DFT results

When Pb substituting for Ti (next to 4 C and 2 N) in Ti5C2N3 [C2/m] (1 in 15) is calculated with PBE, the a-axis lattice constant is 10.15 Å, the b lattice parameter is 3.064 Å, the cell parameter along the c axis is 7.518 Å, the doped-site bond distance d_avg, averaged over the 6 nearest neighbours is 2.295 Å and the change in average atomic volume is 3.784 %.